Calculated properties

Compound  Space group  Case  Theory  Result
thallium copper fluoride TlCuF₄  I4/mcm  -  r²SCAN  calculated lowest direct bandgap 0.52 eV
lutetium scandium sulfide LuScS₃  Fddd  spin-unpolarized  r²SCAN  bulk modulus B0 59 GPa